Calculated properties

At the DFT (PBEsol) level, Ga3AlN3As [Pm, #6] shows an average DOS within approximately ±0.2 eV of the Fermi level of 0.062 states/eV per atom.
According to SOGGA, VRe [Imma, #74] has an average DOS within approximately ±0.2 eV of the Fermi level of 0.529 states/eV per atom and an average v_F of 5.697 10⁵ m/s.
According to rVV10+SOC, WIr2Co [I4/mmm, #139] has an average DOS within approximately ±0.2 eV of the Fermi level of 0.799 states/eV per atom, a largest atomic spin magnetic moment of 1.145 μB and a maximum on-site orbital magnetic moment (absolute value) of 0.084 μB.
At the DFT (LDA) level, Cu3CS4 [I-42m, #121] (+1% [001] uniaxial strain) (remark: doubtful: the average over energy may be far from the value at the Fermi level itself, and can even change the other way) shows an average DOS within approximately ±0.2 eV of the Fermi level of 0.631 states/eV per atom.
According to WC, Mg2Zn2S3Te [Pmmm] has an average DOS within approximately ±0.2 eV of the Fermi level of 0.102 states/eV per atom.
According to OFR2, ZrCo4Al5 [P4/mmm, #123] has an average DOS within approximately ±0.2 eV of the Fermi level of 0.419 states/eV per atom.
At the DFT (LDA) level, Ti2V2Si2C [Cm] shows an average DOS within approximately ±0.2 eV of the Fermi level of 0.681 states/eV per atom.
According to SCAN+rVV10, Au4B [R-3m, #166] has an average DOS within approximately ±0.2 eV of the Fermi level of 0.321 states/eV per atom.